Simulation summary

[r2SCAN+rVV10] monoclinic ordered Hg0.2Zn0.8Se (C2): compression modulus = 65 GPa